| Formula | Case | Functional | Remark | Result |
|---|---|---|---|---|
| free-standing HfO₂ slab (parent phase: polar orthorhombic Pca21, orientation: (010), cation layers: 6) | polar axis c, with 1 × (O replaced by NH) on each face per 26 Å² cell | r2SCAN+rVV10 | not checked against measurements | bulk-normalized polar displacement at the slab center (component along the bulk polarization) 90 %; magnitude of the in-plane cation off-centering relative to the anions at the slab center 0.266 Å; size of the out-of-plane polar shift between the cation and anion sublattices in the middle of the film 0.000 Å |
| free-standing Hf₀.₅Zr₀.₅O₂ slab (parent phase: polar orthorhombic Pca21, orientation: (101), cation layers: 8) | polar axis c, Hf and Zr in alternate planes, with 1 × (Cl⁻ added on the positive face and H⁺ added on the negative face) per 37 Å² cell | r2SCAN+rVV10 | not checked against measurements | bulk-normalized polar displacement at the slab center (component along the bulk polarization) 110 %; magnitude of the in-plane cation off-centering relative to the anions at the slab center 0.225 Å; polar displacement of cations relative to anions at the film center, toward the positive surface 0.223 Å |